- gas-phase dissociation ZrCl4(thf) → ZrCl3(thf) + Cl, thf: tetrahydrofuran: B2GP-PLYP-D3(BJ)//ωB97X-D3(BJ) (remark: not checked against measurements) bond dissociation energy at 0 K 4.82 eV
- the gas-phase dissociation Ru(O)H → RuH + O: PBE0-D3(BJ)//ωB97X-D3(BJ) (remark: not checked against measurements) bond dissociation energy at 0 K 4.79 eV
- the gas-phase dissociation GaF2Br → GaF2 + Br: ωB97M-V//ωB97X-D3(BJ) (remark: not checked against measurements) bond dissociation energy at 0 K 3.46 eV
- loss of OH from Sn(OH)2 to give Sn(OH) in the gas phase: CCSD(T)//ωB97X-D3(BJ) (remark: not checked against measurements) bond dissociation energy at 0 K 4.15 eV
- the gas-phase dissociation AlH3(NH3) → AlH3 + NH3: ωB97M-V//ωB97X-D3(BJ) (remark: not checked against measurements) bond dissociation energy at 0 K 1.11 eV
- the gas-phase dissociation Me2S2 → SMe + SMe, parent molecule: dimethyl disulfide: PBE0-D3(BJ)//ωB97X-D3(BJ) (remark: not checked against measurements) bond dissociation energy at 0 K 2.70 eV
- gas-phase dissociation AlCl2(StBu) → AlCl2 + StBu: r2SCAN-D4//ωB97X-D3(BJ) (remark: not checked against measurements) bond dissociation energy at 0 K 3.68 eV
- the gas-phase dissociation SnCl4(OH2) → SnCl3(OH2) + Cl: PBE0-D3(BJ)//ωB97X-D3(BJ) (remark: not checked against measurements) bond dissociation energy at 0 K 3.37 eV
- the gas-phase dissociation GeMe2(vinyl) → GeMe2 + C2H3: CCSD(T)//ωB97X-D3(BJ) (remark: not checked against measurements; a structure keeps a stray imaginary mode) bond dissociation energy at 0 K 2.48 eV
- the gas-phase dissociation IrCl(PF3) → Ir(PF3) + Cl: ωB97M-V//ωB97X-D3(BJ) (remark: not checked against measurements) bond dissociation energy at 0 K 3.44 eV
- gas-phase dissociation ReO3(OMe) → ReO2(OMe) + O: CCSD(T)//ωB97X-D3(BJ) (remark: not checked against measurements; some of this molecule's thresholds have a large triples correction) bond dissociation energy at 0 K 5.83 eV
- dissociation of gaseous CF2=CH into C2HF and F, parent molecule: 2,2-difluorovinyl radical: PBE0-D3(BJ)//ωB97X-D3(BJ) (remark: not checked against measurements) bond dissociation energy at 0 K 2.90 eV
- the gas-phase dissociation InMe2(CF3) → InMe(CF3) + CH3: ωB97M-V//ωB97X-D3(BJ) (remark: not checked against measurements) bond dissociation energy at 0 K 2.75 eV
- loss of CO from InBr3(CO) to give InBr3 in the gas phase: CCSD(T)//ωB97X-D3(BJ) (remark: not checked against measurements) bond dissociation energy at 0 K 0.30 eV
- the gas-phase dissociation C2F3Cl → CFCl + CF2, parent molecule: chlorotrifluoroethylene: PBE0-D3(BJ)//ωB97X-D3(BJ) (remark: not checked against measurements) bond dissociation energy at 0 K 3.85 eV
- gas-phase bond fission of CrOF4 yielding CrF4 + O: r2SCAN-D4//ωB97X-D3(BJ) (remark: not checked against measurements; the double hybrid and the other functionals disagree) bond dissociation energy at 0 K 2.68 eV
- gas-phase dissociation MoO2MeCl → MoO2Me + Cl: CCSD(T)//ωB97X-D3(BJ) (remark: not checked against measurements; some of this molecule's thresholds have a large triples correction) bond dissociation energy at 0 K 4.55 eV
- gas-phase dissociation Ir(MeCp)(cod) → Ir(MeCp) + cod, cod: 1,5-cyclooctadiene: ωB97M-V//ωB97X-D3(BJ) (remark: not checked against measurements) bond dissociation energy at 0 K 5.22 eV
- gas-phase dissociation SiCl2(SMe2) → SiCl(SMe2) + Cl: ωB97M-V//ωB97X-D3(BJ) (remark: not checked against measurements) bond dissociation energy at 0 K 4.39 eV
- the gas-phase dissociation ClF5 → ClF4 + F: B2GP-PLYP-D3(BJ)//ωB97X-D3(BJ) (remark: not checked against measurements) bond dissociation energy at 0 K 1.61 eV
- gas-phase dissociation SnMe2(iPr) → SnMe(iPr) + CH3: r2SCAN-D4//ωB97X-D3(BJ) (remark: not checked against measurements) bond dissociation energy at 0 K 1.68 eV
- the gas-phase dissociation Fe(CO)3(CNMe) → Fe(CO)3 + CNMe, CNMe: methyl isocyanide: ωB97M-V//ωB97X-D3(BJ) (remark: not checked against measurements; a ground state's spin is unsure) bond dissociation energy at 0 K 1.53 eV
- gas-phase bond fission of AlCl2(NH3) yielding AlCl(NH3) + Cl: PBE0-D3(BJ)//ωB97X-D3(BJ) (remark: not checked against measurements) bond dissociation energy at 0 K 3.80 eV
- gas-phase dissociation AlMe(NHMe) → AlMe + NHMe: r2SCAN-D4//ωB97X-D3(BJ) (remark: not checked against measurements) bond dissociation energy at 0 K 2.79 eV
- gas-phase bond fission of BBr3(CO) yielding BBr2(CO) + Br: r2SCAN-D4//ωB97X-D3(BJ) (remark: not checked against measurements) bond dissociation energy at 0 K 2.60 eV
- gas-phase dissociation MoO2Cl(NMe2) → MoO2Cl + NMe2: PBE0-D3(BJ)//ωB97X-D3(BJ) (remark: not checked against measurements) bond dissociation energy at 0 K 3.61 eV
- the gas-phase dissociation RuCl2(CO)2 → RuCl(CO)2 + Cl: ωB97M-V//ωB97X-D3(BJ) (remark: not checked against measurements) bond dissociation energy at 0 K 2.81 eV
- gas-phase bond fission of TaO2F yielding TaOF + O: ωB97M-V//ωB97X-D3(BJ) (remark: not checked against measurements; spin-contaminated) bond dissociation energy at 0 K 6.66 eV
- loss of CF3 from BH2(CF3) to give BH2 in the gas phase: CCSD(T)//ωB97X-D3(BJ) (remark: not checked against measurements) bond dissociation energy at 0 K 4.42 eV
- gas-phase dissociation AlHPh → AlH + Ph: PBE0-D3(BJ)//ωB97X-D3(BJ) (remark: not checked against measurements) bond dissociation energy at 0 K 2.48 eV
- the gas-phase dissociation BH2(OH) → BH2 + OH: CCSD(T)//ωB97X-D3(BJ) (remark: not checked against measurements) bond dissociation energy at 0 K 6.47 eV
- gas-phase dissociation In(iPr)2 → In(iPr) + iPr: r2SCAN-D4//ωB97X-D3(BJ) (remark: not checked against measurements) bond dissociation energy at 0 K 0.73 eV